DFT results

crystal, system, method, remark, result
elementary step *PO → *O + *P on Ru(10-15), -, rev-vdW-DF2, this method missed its lab check, transition-state energy relative to the adsorbed reactant 0.49 eV
reaction Mo((CH3)3CNH2)((CH3)3CN)N* → Mo((CH3)3CN)N* + (CH3)3CNH2* on Mo/N-terminated β-Mo2N(001), -, RPBE//rev-vdW-DF2, -, transition-state energy relative to the adsorbed reactant 0.99 eV
Al(CH3)ClI(ads) → Al(CH3)Cl(ads) + I(ads) on Al-terminated γ-TiAl(110), -, RPBE//rev-vdW-DF2, -, transition-state energy relative to the adsorbed reactant 0.04 eV; transition-state energy referenced to the vapor-phase reactant -0.95 eV
elementary step CH3CH(CH3)NC(CH3)NC(CH3)CH3* → CH3CH(CH3)NC(CH3)NC(CH2)CH3* + H* at the Al/Ni-terminated (110) surface of NiAl, -, rev-vdW-DF2, this method missed its lab check, transition-state energy relative to the adsorbed reactant 0.76 eV; transition-state energy referenced to the vapor-phase reactant -0.93 eV
the reaction Al(Me-amd)(CH3)2* → Al(Me-amd)(CH3)* + CH3* on Co(0001), "Me-amd: N,N'-dimethylacetamidinate", rev-vdW-DF2, "this method missed its lab check; an earlier saddle may be higher; only an estimate, as no saddle converged", transition-state energy relative to the adsorbed reactant 0.35 eV; transition-state energy referenced to the vapor-phase reactant -1.31 eV
elementary step SiHOH* + * → OH* + SiH* on Mo(110), -, optB88-vdW//rev-vdW-DF2, the same calculation in rev-vdW-DF2 missed its lab check, transition-state energy relative to the adsorbed reactant 0.58 eV
the reaction Ir(EtCp)(cod)* → Ir(cod)* + (EtCp)* on Al/Ir-terminated IrAl(110), "cod: 1,5-cyclooctadiene", rev-vdW-DF2, this method missed its lab check; the saddle is mainly another motion than the bond's breaking, transition-state energy relative to the adsorbed reactant 1.15 eV; transition-state energy referenced to the vapor-phase reactant 0.18 eV
reaction Al(iPr-amd)(CH3)* → Al(CH3)* + iPr-amd* on Cu(111), "iPr-amd: N,N'-diisopropylacetamidinate", r²SCAN+rVV10//rev-vdW-DF2, the same calculation in rev-vdW-DF2 missed its lab check; the saddle has no imaginary mode on a rigid slab, transition-state energy relative to the adsorbed reactant 1.17 eV
Al(C2H5)3F_ads → Al(C2H5)3_ads + F_ads on aluminum-terminated RuAl(100), -, optB88-vdW//rev-vdW-DF2, "the same calculation in rev-vdW-DF2 missed its lab check; only an estimate, as no saddle converged", transition-state energy relative to the adsorbed reactant 0.62 eV
reaction Ni(dmap)* → Ni(CH3N(CH3)CH2C(CH3)O)* + H* on Ni/Si-terminated NiSi(111), dmap: 1-dimethylamino-2-propoxide, r²SCAN+rVV10//rev-vdW-DF2, "the same calculation in rev-vdW-DF2 missed its lab check; the barrier may be too low, as DFT didn't follow the whole path", transition-state energy relative to the adsorbed reactant 1.94 eV
dissociation of adsorbed HCHO into adsorbed HCO and H on Ni(111), -, rev-vdW-DF2, this method missed its lab check, transition-state energy relative to the adsorbed reactant 0.33 eV; transition-state energy referenced to the vapor-phase reactant -0.69 eV
reaction Ir(CH2CHCHCH2)(Cp)* → Ir(cyclo[CCHCHCHCH])(CH2CHCHCH2)* + H* on Ir(111), -, r²SCAN+rVV10//rev-vdW-DF2, the same calculation in rev-vdW-DF2 missed its lab check, transition-state energy relative to the adsorbed reactant 0.37 eV; transition-state energy referenced to the vapor-phase reactant -0.97 eV